Simulation summary

Calculations on gaseous Co(NH2)(chd)⁺ (quartet, cation of: amido(1,3-cyclohexadiene)cobalt) with ωB97X-D3(BJ) (remark: a ground state's spin is unsure) yield a distance between the cobalt and nitrogen atoms of 1.784 Å, a shortest Co–C bond length (central atom to ligand) of 2.236 Å, a maximum centre-to-ligand Co–C distance of 2.694 Å and a N-Co-chd angle of 158 degrees.

Calculations on the transition state of the gas-phase abstraction Co(tmeda)Cl2 + H → Co(CH3N(CH3)CH2CHN(CH3)CH3)Cl2 + H2 (triplet path; tmeda: tetramethylethylenediamine) with ωB97X-D3(BJ) (remark: spin-contaminated) yield an absolute frequency of the imaginary mode of 1076 cm⁻¹, an internuclear distance R(Co–H) of the additional bond between the two reactant fragments of 1.74 Å, a MBO of the extra Co–H bond between the two reactants of 0.38, a total Hirshfeld charge of the reactant 1 fragment of 0.01 e and an integrated spin density on the atoms of reactant 1 of 2.16.

With rev-vdW-DF2//r²SCAN+rVV10, we obtain for the reaction Ta(NMe2)5 → Ta(NMe2)4* + NMe2* (Ta(NMe2)5 = pentakis(dimethylamido)tantalum) at a full inhibitor layer of bis(dimethylamino)dimethylsilane (bound by SiMe2(NMe2)2 → SiC4H12N* + C2H6N*; 1.3 per nm²), less one molecule per cell, on bare W(110) (1.48 nm² cell) (remark: not checked against measurements; its electronic state is in doubt) an activation energy Ea referenced to the adsorbed state of 1.10 eV.

Calculations on an O atom (bonded to 1 In, 1 Ga and 2 Zn; 3.57 Å from the defect) at an O vacancy (charge 0; the missing O was bonded to 1 In, 1 Ga and 2 Zn; nearest metals Zn at 1.4 Å, Zn at 1.7 Å, In at 2.3 Å, Ga at 2.7 Å and Ga at 3.1 Å) in amorphous InGaZnO4 quenched at 3 K/ps with HSE06 on r²SCAN geometries (remark: such values missed their lab check; a learned potential made the glass; includes a lasting rearrangement of the glass) yield a nuclear quadrupole coupling constant C_Q of ¹⁷O of -4.15 MHz.

Calculations on Mn_Si in diamond cubic elemental silicon (charge 0, spin 3/2, about C3v symmetry, nucleus: Si with 4 Si at 2.35 to 2.37 Å, 3.84 Å from the atom with the most spin, mean of 6 alike) with HSE06 hybrid DFT (remark: may be spin-contaminated; the isotropic part lacks core polarization) yield an isotropic HFCC of ²⁹Si of -3.09 MHz and a ²⁹Si anisotropic hyperfine parameter b (with A∥ = a + 2b) of 0.53 MHz.

Calculations on a 3-atom Ru cluster on bare rutile TiO2(110) (lowest flat-lying form) with r²SCAN+rVV10 (remark: depends on the slab's thickness) yield a shortest intracluster Ru–Ru distance of 2.25 Å, a shortest distance to a surface O atom of 1.95 Å, a net atomic charge summed over the cluster, Bader method of 0.87 e, a net Hirshfeld spin moment of the cluster of 3.8 Bohr magnetons and an adhesion energy of the cluster to the support, without cluster relaxation energy (positive = attractive) of 5.41 eV.

With binary-encounter-Bethe (BEB) theory on Hartree-Fock orbitals with an ωB97M-V threshold, we obtain for gaseous Ir(C5Me5)(C2H4) (name: (ethylene)(pentamethylcyclopentadienyl)iridium) (remark: not checked against measurements; Hartree-Fock's electronic state may differ from DFT's) a ⟨σ_ion v⟩ for Maxwellian electrons at kT_e = 2 eV of 1.9e-15 m³/s, a ⟨σ_ion v⟩ for Maxwellian electrons at kT_e = 3 eV of 1.1e-14 m³/s, a ⟨σ_ion v⟩ for Maxwellian electrons at kT_e = 5 eV of 5.5e-14 m³/s and a ⟨σ_ion v⟩ for Maxwellian electrons at kT_e = 10 eV of 2.6e-13 m³/s.

With transition-state theory on r²SCAN+rVV10, we obtain for tetrakis(tert-butoxo)hafnium adsorbed on a full inhibitor layer of acetylacetone (enol) (bound by Hacac + OH* → C5H7O2* + H2O; 3.3 per nm²), less one molecule per cell, on amorphous HfO2 with 6.7 OH per nm² (1.19 nm² cell, gas at 10 Pa) (remark: not checked against measurements; crowded by its periodic images; one patch of a glass that a learned potential made; with estimated vibrations) a log10 of the fractional coverage of physisorbed or chemisorbed intact molecules in equilibrium with the gas at 250 °C, not counting reactions of -9.0.

With CCSD(T)//ωB97X-D3(BJ), we obtain for the gas-phase dissociative electron attachment e⁻ + Me2S → SMe⁻ + CH3 (parent molecule: dimethyl sulfide) (remark: not checked against measurements) a thermodynamic threshold energy at 0 K of 1.27 eV.

Calculations on the reaction Co(tmeda)Cl2* → CoCl2* + tmeda* on Al/Co-terminated CoAl(110) (tmeda: tetramethylethylenediamine) with harmonic transition-state theory on r²SCAN+rVV10//rev-vdW-DF2 (remark: the same calculation in rev-vdW-DF2 missed its lab check on barriers; the energy of spin polarization is rev-vdW-DF2's; may be off by tenths of an eV, from the treatment of spin; may be too high, as its change with spin is borrowed; only an estimate, as no saddle converged; the slab's lower magnetic state isn't used) yield a decadic logarithm of the forward rate coefficient in s⁻¹ at 200 °C of 5.5, a decadic logarithm of the forward rate coefficient in s⁻¹ at 300 °C of 7.0, a decadic logarithm of the forward rate coefficient in s⁻¹ at 400 °C of 8.0 and a 300 °C reverse rate constant per site at unit coverages, log10(k/s⁻¹) of 6.0.

With r²SCAN+rVV10, we obtain for a single Ir adatom at an Cu-substituted B-type step of Ir(111), with every second edge atom replaced by Cu (remark: the adatom is metastable, as it's lower once it enters or rearranges the surface; the added element's arrangement is assumed) a shortest distance to an Ir atom at the bottom of the step of 2.49 Å, a net Bader charge at the bottom of the step of -0.11 e and a magnitude of the Hirshfeld-partitioned spin moment at the step foot of 0.49 Bohr magnetons.

Calculations on a C atom (in C3H8N; bonded to 2 H, N and C) of the adsorbed product of the step Hf(NEtMe)4 → Hf(NEtMe)3* + NEtMe* on bare wurtzite ZnO(10-10) (coverage 0.75 per nm²) with r²SCAN on r²SCAN+rVV10 geometries (remark: the product may have lower forms) yield a Bader charge on C in the ground state of 0.38 e, a QTAIM charge of C in the presence of the core hole, including the hole's charge of -0.73 e and a Bader electron gain ΔN of the adsorbate in response to core ionization (overestimates the transferred charge) of 0.20.